First-principles data

[LDA] InSb2Se, isolated sheet: DOS within ~0.2 eV of E_F = 0.600 states/eV per atom